Computed values

| Formula | Symmetry | Case | Method | Remark | Typical spacing from one chromium atom to the closest other chromium atom [Å] | Typical dNN(Cr→Mo) [Å] | Typical spacing from one molybdenum atom to the closest other molybdenum atom [Å] |
|---|---|---|---|---|---|---|---|
| Mo | Im-3m | randomly placed Cr atoms on Mo sites, 25.0 for every 100 sites of the host lattice, starting from ferromagnetic order | PBEsol | from only two cells | 2.57 | 2.58 | 2.62 |